First-principles data

According to DFT-r2SCAN, La2MnNi3Sb4 (P-4m2) has a log moment slope with log volume of 0.48 and a hydrostatic bulk modulus of 92.5 GPa.

According to DFT-r2SCAN, Ca2NiCoN2 (P42/mnm) has a mean Bader basin volume (Ca) of 12.6 Å³, a mean Bader basin volume (Ni) of 17.6 Å³, a mean Bader basin volume (Co) of 18.0 Å³ and a mean Bader basin volume (N) of 13.8 Å³.